When the (100) surface of SnSb (P4/mmm) (15.5 Å film) is calculated with PW91, the density of electronic states g(E) within roughly 0.2 eV on either side of the Fermi level is 0.534 states/eV per atom.